Calculated properties

InGaAs$_{2}$, Ga recoil, CuAu-ordered zinc-blende lattice, recoiling atom coordinated by 4 As, 144-atom supercell at 0 K, launched roughly 3° away from [111] (5° from the nearest bonded neighbour), 0.2 Å impact parameter on the As atom 2.5 Å ahead, one trajectory, recoil energy 13.1 eV
functional: r2SCAN molecular dynamics
distance of the struck atom from its site (at 654.39 fs): 0.73 Å
distance of the struck atom from its site (at 976.89 fs): 0.48 Å

Sb$_{2}$Te$_{3}$, Sb recoil, tetradymite, 140-atom cell, T = 0 K, lattice relaxed with r2SCAN+rVV10, knock-on atom with 6 Te neighbours, launched along [-1 0.13 0.87 0.07], 18° from pointing straight at a bonded neighbour, 0.9 Å miss distance from the Te atom 2.8 Å ahead, one MD trajectory, recoil energy 32.6 eV
functional: r2SCAN molecular dynamics
distance of the struck atom from its site (at 76.83 fs): 2.77 Å
distance of the struck atom from its site (at 114.05 fs): 3.22 Å
distance of the struck atom from its site (at 171.54 fs): 3.28 Å
distance of the struck atom from its site (at 257.06 fs): 3.61 Å
distance of the struck atom from its site (at 384.06 fs): 4.00 Å
distance of the struck atom from its site (at 579.06 fs): 3.27 Å